Calculated properties

[PBEsol] Cs2ScCoBr6 (space group P-3m1), (10-10) surface, 6.6 Å film: ionization energy = 3.27 eV
[HSEsol] VO2 (space group P-1), (100) facet, 4.6 Å thin film (remark: doubtful: this k-mesh is coarse for a metal): ionization energy = 6.38 eV
[HSE06] ZrI2, I-site Br (BrI) (site 1 of 2) in a sheet, sublattice concentration 1/24: ionization energy = 4.49 eV
[mBEEF] KHS (space group R3m), (11-20) facet, 7.4 Å thin film: ionization energy = 5.13 eV
[r²SCAN+D3(BJ)] HfZrS2Se2 (space group Pm), 2D sheet, 1L (remark: doubtful): ionization energy = 6.13 eV
[r²SCAN+rVV10] BeZn2Te3 (space group Imm2), (100) facet, 10.4 Å thin film: ionization energy = 5.48 eV
[HSE06+D3] HfZr3Se8 (space group R-3m), 2D sheet, 3L: ionization energy = 6.14 eV
[SCAN+rVV10] MgVN2 (space group R-3m), (11-20) surface, 4.3 Å film: ionization energy = 3.92 eV
[HSEsol] imiterite (Ag2HgS2) (space group P2_1/c), (100) facet, 11.6 Å thin film: ionization energy = 6.24 eV
[PBEsol] CaTlBr3, Ca-site In (InCa) in a sheet, sublattice concentration 1/6: ionization energy = 4.63 eV
[HSE06@PBE] matlockite-type BaFI (space group P4/nmm), (100) facet, 13.8 Å thin film: ionization energy = 5.81 eV
[PBEsol] alpha-cristobalite SiO2 (space group P41212), (001) surface, 5.3 Å film: ionization energy = 7.69 eV; vs measured: SiO2 (amorphous): ionisation energy 9.4 eV